| Formula | System | Method | Remark | Nonradiative electron capture barrier in the Marcus approximation, charge state +1 before capture [eV] |
|---|---|---|---|---|
| cubic In2O3 | N(O) defect, total magnetic moment 0 μB for q = +1 and 1 μB for q = 0 | HSE | one charge is never the lowest (negative U); a lower electronic state was found; one vibration describes it poorly; from an extrapolated curve; such barriers missed their lab check, and real ones can be far lower | 0.26 |